Relaxed structures from a DFT study of interstitial Ni at the P core of the Lomer edge dislocation in GaP (F-43m)

They can include metastable forms and reference structures, such as a clean host or a free molecule. Learned potentials proposed many of the starting structures, and made any amorphous part.

The defect in the dipole's cell (Ga280NiP280, charge -2), relaxed in r2SCAN:
561
Lattice="19.1433 -19.3605 -1.9294 19.1434 19.3605 1.9258 0 0 15.4207" pbc="T T T"
Ga 19.21 -17.287 0.006
P 21.223 -15.908 0.003
P 17.445 -15.805 0.025
Ga 19.665 -11.764 0.004
Ga 23.5 -11.795 0.005
Ga 15.897 -11.703 -0.005
Ga 12.139 -11.554 -0.019
P 17.807 -10.357 0
P 21.596 -10.382 0.004
P 25.491 -10.444 0.007
P 10.204 -10.287 -0.006
P 14.065 -10.291 -0.005
Ga 8.295 -6.438 -0.003
Ga 12.11 -6.437 -0.001
Ga 15.854 -6.333 0.001
Ga 19.565 -6.238 0.003
Ga 23.419 -6.215 0.011
Ga 27.344 -6.13 0.034
Ga 31.286 -6.088 -0.007
P 10.203 -5.176 -0.001
P 6.464 -5.041 -0.004
P 13.942 -5.041 0.003
P 17.631 -4.854 0.002
P 21.429 -4.838 0.002
P 25.298 -4.781 0.006
P 33.352 -4.763 0.008
P 29.272 -4.671 0.013
Ga 9.001 -1.205 0
Ga 11.415 -1.205 0.002
Ga 5.365 -0.797 0.001
Ga 15.054 -0.797 0.004
Ga 1.553 -0.711 0.004
Ga 18.876 -0.717 0.006
Ga 22.704 -0.668 0.011
Ga 36.025 -0.669 0.001
Ga 26.581 -0.504 0.012
Ga 32.324 -0.188 0.079
Ga 30.926 2.24 1.491
P 18.815 -18.641 1.925
Ga 17.617 -14.475 1.947
Ga 21.415 -14.543 1.932
P 23.42 -13.191 1.933
P 19.57 -13.118 1.938
P 15.801 -13.046 1.906
Ga 10.204 -8.998 1.92
Ga 14.055 -8.998 1.921
Ga 17.809 -9.018 1.927
Ga 21.591 -8.997 1.933
Ga 25.474 -9.021 1.944
Ga 29.344 -9.007 1.934
P 8.274 -7.728 1.925
P 12.132 -7.727 1.926
P 15.931 -7.647 1.928
P 19.67 -7.606 1.931
P 23.514 -7.616 1.938
Ga 10.206 -3.897 1.928
Ga 6.583 -3.734 1.925
Ga 13.829 -3.735 1.933
Ga 17.444 -3.497 1.931
Ga 21.256 -3.462 1.932
Ga 25.203 -3.369 1.926
Ga 33.497 -3.324 1.919
Ga 29.373 -3.131 1.864
P 8.453 -2.441 1.928
P 11.96 -2.441 1.931
P 4.936 -2.136 1.926
P 15.477 -2.136 1.93
P 19.253 -2.071 1.929
P 23.1 -2.038 1.927
P 35.607 -2.023 1.918
P 27.097 -1.914 1.898
P 31.657 -1.82 1.858
Ga 7.876 1.836 1.931
Ga 12.539 1.835 1.932
Ga 3.918 2.021 1.934
Ga 16.499 2.017 1.933
Ga 20.347 2.066 1.935
Ga 24.125 2.13 1.932
Ga 27.652 2.528 1.865
P 10.208 2.997 1.933
P 6.015 3.34 1.933
P 14.402 3.338 1.932
P 18.337 3.449 1.932
P 22.148 3.501 1.935
P 32.832 3.646 1.876
P 25.729 3.762 1.934
P 29.407 3.974 1.863
Ga 8.27 7.435 1.935
Ga 12.139 7.437 1.933
Ga 16.052 7.568 1.931
Ga 19.892 7.588 1.929
Ga 23.648 7.669 1.925
Ga 27.415 7.807 1.915
P 10.203 8.903 1.936
P 14.058 8.923 1.933
P 17.959 8.975 1.93
P 21.738 9.011 1.926
P 25.487 9.069 1.923
Ga 23.693 13.029 1.924
Ga 19.971 13.132 1.927
Ga 16.105 13.161 1.933
P 18.106 14.534 1.923
P 21.915 14.507 1.925
P 27.393 -7.565 1.952
Ga 34.621 2.23 1.979
P 30.463 1.277 3.733
Ga 15.885 -11.71 3.832
Ga 12.136 -11.556 3.835
P 17.801 -10.363 3.848
P 10.205 -10.289 3.846
P 14.061 -10.292 3.847
P 33.358 -4.753 3.844
P 29.36 -4.602 3.828
Ga 35.886 -0.656 3.845
Ga 26.775 -0.583 3.834
Ga 31.921 -0.576 3.847
P 24.631 0.781 3.85
P 34.081 0.807 3.843
P 28.229 1.27 3.829
Ga 32.998 5.005 3.783
Ga 29.372 5.256 3.773
P 27.444 6.504 3.827
P 31.271 6.525 3.832
Ga 25.495 10.361 3.85
Ga 19.183 -17.296 3.853
P 17.384 -15.859 3.853
P 21.202 -15.915 3.855
Ga 19.669 -11.756 3.858
Ga 23.499 -11.797 3.863
P 21.599 -10.379 3.861
P 25.491 -10.449 3.868
Ga 8.298 -6.44 3.853
Ga 12.113 -6.44 3.856
Ga 15.86 -6.333 3.857
Ga 19.578 -6.236 3.859
Ga 23.444 -6.204 3.86
Ga 27.389 -6.088 3.855
Ga 31.317 -6.085 3.853
P 10.205 -5.177 3.855
P 6.465 -5.043 3.853
P 13.946 -5.043 3.86
P 17.64 -4.856 3.858
P 21.448 -4.838 3.86
P 25.34 -4.767 3.858
Ga 8.997 -1.2 3.855
Ga 11.416 -1.2 3.857
Ga 5.337 -0.796 3.855
Ga 15.075 -0.797 3.858
Ga 1.488 -0.713 3.854
Ga 18.925 -0.719 3.857
Ga 22.812 -0.672 3.852
P 7.437 0.514 3.856
P 12.977 0.514 3.858
P 3.541 0.668 3.857
P 16.874 0.666 3.857
P 20.743 0.712 3.856
Ga 10.208 4.466 3.861
Ga 6.165 4.725 3.862
Ga 14.25 4.724 3.86
Ga 18.142 4.815 3.86
Ga 21.956 4.853 3.861
Ga 25.648 5.07 3.853
P 8.254 5.986 3.863
P 12.161 5.987 3.861
P 16.136 6.17 3.859
P 19.999 6.223 3.859
P 23.714 6.354 3.859
Ga 21.737 10.349 3.855
Ga 14.062 10.362 3.858
Ga 17.957 10.365 3.858
P 23.619 11.713 3.853
P 12.132 11.828 3.857
P 16.032 11.754 3.859
P 19.875 11.761 3.855
Ga 18.3 15.906 3.855
Ga 22.112 15.865 3.855
P 20.307 17.294 3.852
Ga 30.995 2.529 5.695
P 18.808 -18.644 5.781
Ga 17.611 -14.489 5.763
Ga 21.413 -14.546 5.781
P 23.419 -13.195 5.786
P 19.565 -13.126 5.776
P 15.83 -13.015 5.771
Ga 10.206 -9.005 5.779
Ga 14.057 -9.005 5.78
Ga 17.807 -9.025 5.78
Ga 21.6 -8.991 5.786
Ga 25.491 -9.002 5.788
Ga 29.352 -9.003 5.788
P 8.278 -7.732 5.78
P 12.134 -7.732 5.782
P 15.932 -7.651 5.783
P 19.672 -7.609 5.784
P 23.526 -7.606 5.788
P 27.421 -7.533 5.788
Ga 10.206 -3.895 5.782
Ga 6.58 -3.731 5.779
Ga 13.833 -3.732 5.787
Ga 17.454 -3.495 5.785
Ga 21.274 -3.458 5.785
Ga 25.22 -3.367 5.785
Ga 33.482 -3.364 5.778
Ga 29.356 -3.212 5.786
P 8.452 -2.44 5.782
P 11.961 -2.44 5.784
P 4.927 -2.137 5.782
P 15.485 -2.137 5.785
P 19.268 -2.072 5.784
P 23.128 -2.036 5.783
P 35.57 -2.027 5.775
P 27.143 -1.927 5.78
P 31.561 -1.922 5.787
Ga 7.868 1.834 5.785
Ga 12.548 1.834 5.786
Ga 3.9 2.016 5.785
Ga 16.516 2.014 5.785
Ga 20.376 2.058 5.784
Ga 24.169 2.105 5.78
Ga 34.541 2.117 5.77
Ga 27.714 2.536 5.763
P 10.208 2.994 5.787
P 6.004 3.336 5.787
P 14.412 3.336 5.786
P 18.358 3.443 5.785
P 22.183 3.486 5.783
P 25.765 3.743 5.778
P 32.934 3.744 5.756
P 29.357 4.091 5.757
Ga 8.274 7.435 5.791
Ga 12.142 7.437 5.789
Ga 16.054 7.569 5.786
Ga 19.895 7.588 5.786
Ga 23.651 7.669 5.786
Ga 27.426 7.793 5.756
P 10.207 8.905 5.792
P 14.06 8.925 5.787
P 17.961 8.975 5.786
P 21.74 9.011 5.785
P 25.497 9.059 5.772
Ga 23.695 13.027 5.782
Ga 19.973 13.131 5.783
Ga 16.108 13.165 5.783
P 18.105 14.531 5.782
P 21.915 14.505 5.782
Ga 19.202 -17.291 7.703
P 21.216 -15.912 7.708
P 17.427 -15.826 7.688
Ga 19.666 -11.765 7.704
Ga 23.504 -11.793 7.71
Ga 15.893 -11.709 7.712
Ga 12.14 -11.557 7.716
P 17.805 -10.363 7.71
P 21.598 -10.384 7.707
P 25.497 -10.44 7.713
P 10.208 -10.291 7.711
P 14.065 -10.294 7.71
Ga 8.298 -6.439 7.707
Ga 12.114 -6.439 7.709
Ga 15.861 -6.333 7.71
Ga 19.579 -6.235 7.71
Ga 23.445 -6.202 7.714
Ga 27.382 -6.101 7.725
Ga 31.319 -6.097 7.721
P 10.206 -5.177 7.709
P 6.465 -5.042 7.705
P 13.947 -5.043 7.712
P 17.642 -4.855 7.711
P 21.451 -4.835 7.712
P 25.344 -4.764 7.716
P 33.356 -4.759 7.713
P 29.353 -4.627 7.736
Ga 8.997 -1.199 7.709
Ga 11.417 -1.199 7.711
Ga 5.334 -0.797 7.709
Ga 15.08 -0.797 7.712
Ga 1.482 -0.715 7.71
Ga 18.933 -0.719 7.712
Ga 22.822 -0.674 7.712
Ga 35.88 -0.666 7.706
Ga 26.784 -0.581 7.712
Ga 31.923 -0.576 7.72
P 7.435 0.514 7.711
P 12.98 0.513 7.713
P 3.537 0.667 7.712
P 16.88 0.665 7.712
P 20.753 0.71 7.712
P 24.645 0.778 7.713
P 34.071 0.799 7.706
P 28.242 1.279 7.713
P 30.479 1.289 7.679
Ga 10.21 4.466 7.714
Ga 6.165 4.724 7.713
Ga 14.254 4.724 7.713
Ga 18.149 4.812 7.712
Ga 21.969 4.844 7.71
Ga 25.67 5.05 7.714
Ga 33.035 5.062 7.688
Ga 29.354 5.319 7.7
P 8.255 5.986 7.716
P 12.164 5.987 7.715
P 16.14 6.169 7.713
P 20.008 6.217 7.71
P 23.731 6.339 7.71
P 27.425 6.536 7.702
P 31.278 6.543 7.7
Ga 25.505 10.349 7.706
Ga 14.067 10.361 7.714
Ga 17.957 10.367 7.711
Ga 21.738 10.351 7.71
P 23.628 11.705 7.707
P 12.14 11.828 7.715
P 16.032 11.758 7.711
P 19.876 11.762 7.711
Ga 18.279 15.912 7.708
Ga 22.101 15.868 7.707
P 20.288 17.293 7.708
P 18.851 -18.632 9.635
Ga 17.621 -14.48 9.626
Ga 21.422 -14.542 9.634
P 23.426 -13.19 9.638
P 19.573 -13.121 9.632
P 15.82 -13.034 9.643
Ga 10.206 -8.999 9.637
Ga 14.057 -9 9.637
Ga 17.81 -9.021 9.636
Ga 21.592 -9 9.635
Ga 25.484 -9.008 9.643
Ga 29.345 -9.001 9.647
P 8.276 -7.729 9.634
P 12.135 -7.729 9.636
P 15.933 -7.649 9.637
P 19.671 -7.608 9.636
P 23.516 -7.615 9.635
Ga 10.206 -3.896 9.636
Ga 6.581 -3.732 9.632
Ga 13.831 -3.733 9.64
Ga 17.45 -3.495 9.639
Ga 21.266 -3.459 9.641
Ga 25.205 -3.371 9.649
Ga 33.487 -3.357 9.644
P 8.452 -2.44 9.636
P 11.96 -2.441 9.638
P 4.93 -2.136 9.637
P 15.482 -2.137 9.64
P 19.263 -2.071 9.64
P 23.118 -2.036 9.643
P 35.582 -2.025 9.64
P 27.128 -1.927 9.65
Ga 7.873 1.834 9.638
Ga 12.547 1.834 9.639
Ga 3.912 2.017 9.637
Ga 16.514 2.015 9.638
Ga 20.374 2.06 9.638
Ga 24.165 2.112 9.643
Ga 34.607 2.177 9.592
P 10.21 2.995 9.64
P 6.011 3.338 9.64
P 14.412 3.336 9.639
P 18.356 3.444 9.639
P 22.181 3.489 9.638
P 25.778 3.733 9.645
P 32.951 3.755 9.62
P 29.363 4.092 9.639
Ga 8.275 7.437 9.643
Ga 12.142 7.439 9.643
Ga 16.053 7.57 9.641
Ga 19.896 7.585 9.636
Ga 23.653 7.666 9.635
Ga 27.428 7.793 9.648
P 10.207 8.909 9.646
P 14.058 8.928 9.645
P 17.962 8.973 9.637
P 21.742 9.008 9.634
P 25.498 9.058 9.639
Ga 23.694 13.028 9.631
Ga 19.97 13.134 9.636
Ga 16.11 13.163 9.639
P 18.101 14.534 9.637
P 21.913 14.506 9.634
P 27.406 -7.541 9.653
Ga 29.338 -3.196 9.687
P 31.583 -1.903 9.67
Ga 27.73 2.522 9.682
Ga 31.011 2.539 9.653
Ga 32.142 -0.444 11.497
P 34.209 0.895 11.514
Ga 19.226 -17.285 11.562
P 21.233 -15.905 11.564
P 17.452 -15.817 11.556
Ga 19.667 -11.764 11.564
Ga 23.501 -11.795 11.567
Ga 15.897 -11.704 11.566
Ga 12.142 -11.555 11.573
P 17.808 -10.358 11.565
P 21.597 -10.382 11.566
P 25.492 -10.443 11.57
P 10.207 -10.288 11.563
P 14.067 -10.29 11.565
Ga 8.296 -6.438 11.561
Ga 12.111 -6.438 11.564
Ga 15.856 -6.334 11.564
Ga 19.567 -6.24 11.563
Ga 23.422 -6.217 11.561
Ga 27.364 -6.092 11.583
Ga 31.285 -6.072 11.599
P 10.203 -5.177 11.564
P 6.464 -5.042 11.559
P 13.943 -5.042 11.567
P 17.632 -4.855 11.566
P 21.431 -4.84 11.566
P 25.301 -4.775 11.573
P 33.356 -4.769 11.566
P 29.298 -4.589 11.64
Ga 8.999 -1.202 11.563
Ga 11.416 -1.202 11.565
Ga 5.349 -0.797 11.564
Ga 15.07 -0.796 11.566
Ga 1.515 -0.711 11.564
Ga 18.914 -0.716 11.566
Ga 22.791 -0.666 11.568
Ga 26.738 -0.582 11.585
Ga 35.942 -0.647 11.555
P 7.445 0.516 11.566
P 12.974 0.515 11.567
P 3.558 0.672 11.566
P 16.867 0.668 11.566
P 20.731 0.716 11.567
P 24.614 0.787 11.571
P 28.271 1.226 11.597
P 30.518 1.268 11.591
Ga 10.21 4.467 11.567
Ga 6.169 4.726 11.567
Ga 14.251 4.724 11.567
Ga 18.144 4.814 11.565
Ga 21.96 4.85 11.564
Ga 33.024 5.023 11.586
Ga 25.657 5.059 11.569
Ga 29.376 5.265 11.619
P 8.256 5.988 11.569
P 12.162 5.988 11.569
P 16.137 6.17 11.566
P 20.001 6.221 11.564
P 23.722 6.346 11.561
P 27.445 6.506 11.577
P 31.281 6.526 11.571
Ga 21.737 10.348 11.561
Ga 14.06 10.365 11.576
Ga 17.958 10.362 11.564
Ga 25.496 10.361 11.56
P 23.62 11.712 11.559
P 12.129 11.837 11.589
P 16.033 11.752 11.564
P 19.875 11.76 11.562
Ga 18.285 15.909 11.566
Ga 22.105 15.866 11.562
P 20.294 17.294 11.565
P 18.903 -18.631 13.493
Ga 17.617 -14.478 13.497
Ga 21.421 -14.542 13.495
P 23.425 -13.19 13.496
P 19.573 -13.122 13.495
P 15.821 -13.027 13.491
Ga 10.203 -8.997 13.489
Ga 14.058 -8.997 13.491
Ga 17.809 -9.019 13.492
Ga 21.591 -8.998 13.495
Ga 25.478 -9.011 13.498
Ga 29.337 -9.008 13.5
P 8.273 -7.727 13.49
P 12.134 -7.727 13.492
P 15.933 -7.646 13.493
P 19.67 -7.605 13.494
P 23.513 -7.612 13.497
P 27.399 -7.548 13.505
Ga 10.204 -3.897 13.492
Ga 6.587 -3.735 13.487
Ga 13.821 -3.736 13.495
Ga 17.418 -3.498 13.493
Ga 21.19 -3.467 13.493
Ga 25.021 -3.387 13.499
Ga 33.615 -3.4 13.496
P 8.454 -2.439 13.491
P 11.955 -2.441 13.493
P 4.946 -2.134 13.493
P 15.462 -2.134 13.496
P 19.214 -2.067 13.497
P 23 -2.031 13.501
P 35.665 -2.016 13.486
P 26.823 -1.926 13.528
Ga 7.881 1.836 13.493
Ga 12.54 1.835 13.495
Ga 3.926 2.021 13.493
Ga 16.501 2.017 13.494
Ga 20.353 2.066 13.493
Ga 24.138 2.128 13.499
Ga 34.631 2.205 13.479
P 10.21 2.998 13.495
P 6.02 3.341 13.495
P 14.403 3.338 13.495
P 18.341 3.448 13.494
P 22.157 3.498 13.492
P 25.759 3.742 13.485
P 32.897 3.689 13.51
P 29.41 3.99 13.531
Ga 8.272 7.435 13.498
Ga 12.139 7.437 13.498
Ga 16.053 7.567 13.495
Ga 19.893 7.587 13.492
Ga 23.648 7.669 13.489
Ga 27.416 7.808 13.49
P 10.204 8.904 13.5
P 14.058 8.922 13.498
P 17.959 8.975 13.494
P 21.738 9.011 13.49
P 25.488 9.069 13.487
Ga 23.693 13.028 13.487
Ga 19.973 13.129 13.489
Ga 16.11 13.154 13.491
P 18.106 14.53 13.492
P 21.915 14.506 13.489
Ga 28.939 -3.141 13.595
P 32.212 -1.538 13.558
Ga 27.693 2.497 13.553
Ga 31.007 2.319 13.73
P 30.122 -1.202 14.014
Ni 30.219 0.681 15.22
P 7.454 0.518 15.422
P 12.964 0.516 15.424
P 3.582 0.674 15.424
P 16.844 0.67 15.424
P 20.676 0.72 15.426
P 24.482 0.792 15.432
P 28.101 1.201 15.441
Ga 10.208 4.467 15.425
Ga 6.169 4.726 15.425
Ga 14.248 4.724 15.424
Ga 18.139 4.815 15.423
Ga 21.954 4.852 15.422
Ga 33.037 5.021 15.424
Ga 25.649 5.059 15.413
Ga 29.34 5.285 15.414
P 8.255 5.987 15.427
P 12.16 5.988 15.425
P 16.134 6.17 15.423
P 19.996 6.223 15.421
P 23.714 6.349 15.416
P 27.421 6.527 15.412
P 31.274 6.516 15.414
Ga 21.735 10.349 15.418
Ga 14.064 10.358 15.425
Ga 17.956 10.365 15.422
Ga 25.495 10.361 15.415
P 23.618 11.713 15.416
P 12.129 11.817 15.43
P 16.029 11.755 15.424
P 19.873 11.762 15.419
Ga 18.342 15.912 15.415
Ga 22.128 15.864 15.417
P 20.335 17.301 15.421
P 34.396 0.94 15.47
